First-principles data

HfGeSe in P4/nmm | PBEsol (remark: without LO-TO splitting) | highest Γ-point phonon frequency 220 cm⁻¹
Al2B in #164 | r2SCAN+D3(BJ) | volume 13.9 A^3/atom
MgCdZnS3 in #186 | PET-OMAD-S (machine-learned potential) | B_0 62 GPa
Al2PSb in R3m | vdW-DF2 | wavenumber of the lowest-lying optical phonon at the Brillouin zone centre (negative if imaginary) 46.49 cm⁻¹
Cd2ZnSeTeS in Cc | Stillinger-Weber (force field) | Hill-averaged shear modulus G_H 30.19 GPa | isotropic Young's modulus in the Voigt–Reuss–Hill (VRH) scheme 77.21 GPa | highest zone-center phonon frequency of the computed cell 409.4 cm⁻¹ | ΔE_mix vs. Cmc21 Cd2ZnSeTe2 and Cmc21 Cd2ZnSeS2 10.25 meV atom⁻¹ | Poisson's ratio (Voigt–Reuss–Hill average) 0.279 | polycrystalline longitudinal elastic wave velocity v_l 4.247 km s⁻¹
LiAt in #216 | r2SCAN | density 4.947 g cm⁻³ | average distance from each atom to its closest neighbor 2.870 angstrom | a 6.629 angstrom | mean distance between the lithium site and the 4 closest atoms 2.870 angstrom
LiGaSeS in #24 | r2SCAN+rVV10 | computed E_gap 3.12 eV
A15 Mo3Ir | r2SCAN | B_0 301 GPa
Co5Pt in Cmmm | SevenNet-0 (machine-learned potential) | Hill-averaged shear modulus G_H 58.06 GPa | isotropic Young's modulus in the Voigt–Reuss–Hill (VRH) scheme 159.8 GPa | Poisson's ratio (Voigt–Reuss–Hill average) 0.376 | polycrystalline longitudinal elastic wave velocity v_l 5.027 km s⁻¹ | aggregate shear-wave velocity V_S 2.239 km s⁻¹ | Debye temperature (elastic) 331.3 K
NaRuO3 in R-3c | HSE06 (remark: doubtful) | computed E_gap 1.51 eV
CaYAgSe3 in #63 | PET-MAD-S 1.6+D3(BJ) (machine-learned potential) | E_form -1.70 eV per atom
Zn2Mg2SeTe3 in R3m | MS1 | volume 29.5 A^3/atom
CrB-type YSi | OFR2 | DOS within ~0.2 eV of E_F 0.507 states/eV per atom | average v_F 4.497 10⁵ m/s
LiNa2BN2 in #139 | LDA | CBM effective mass 0.48 mₑ
Na2HgSe2 in #139 | GW (G0W0 from r2SCAN) | computed E_gap 2.80 eV
CaScTaIr2 in #119 | PBEsol | computed E_gap 0.00 eV
ZrPtSe3Te in #156 | LDA+SOC | DOS within ~0.2 eV of E_F 0.234 states/eV per atom
Ca2Ni3Sn in #166 | PBEsol | computed E_gap 0.00 eV
Cu3InGa2Te6 in #8 | PET-OMAD-S (machine-learned potential) | B_0 50 GPa
Sr2OI2 in Ibam, +1% biaxial strain in the (100) plane | r2SCAN+D4 | total (electronic + ionic) dielectric constant 9.8
TiSi3C4 in #160, P = 4 GPa | HSE06 | computed lowest direct band-gap energy E_dir 2.366 eV
RbCeS2 in #166, uniaxial strain ∥ [1-100]: +2.4%, transverse dimensions constant | PBEsol | average distance from each atom to its closest neighbor 2.965 angstrom | shortest bond length from Rb to its first coordination sphere 3.339 angstrom | longest Rb bond length in the first coordination shell 3.381 angstrom
CdZn4Se4Te in Cm, on the lattice of MgZn4Se4Te | HSE06 | computed lowest direct band-gap energy E_dir 1.878 eV
SrIrO3 in #74 | r2SCAN+D3(BJ)-ATM | DOS within ~0.2 eV of E_F 0.729 states/eV per atom
CoV in Pm-3m | MACE-MPA-0 (machine-learned potential) (remark: without LO-TO splitting) | highest Γ-point phonon frequency 173 cm⁻¹
CaZr2Ir2 in I4/mmm, -3% biaxial strain in the (001) plane | LAK | DOS within ~0.2 eV of E_F 0.642 states/eV per atom | strain-induced change in total energy 22.26 meV atom⁻¹ | direction-averaged in-plane stress σ_ip (positive for tension) -5.355 GPa
RuIr2 in #164 | PET-OMat-S (machine-learned potential) | E_form -0.02 eV per atom
Al3Ga5Si4O20 in #1 | HSE06 | computed E_gap 5.79 eV
LiScTe2 in #164 | HSE06 | computed E_gap 1.24 eV
InSeI in #12 | LDA | computed E_gap 1.03 eV
TiBiTe2 in #187 | PET-OMat-S (machine-learned potential) | volume 29.4 A^3/atom
TiGe3Te8 in #3 | MACE-MPA-0 (machine-learned potential) | E_form -0.15 eV per atom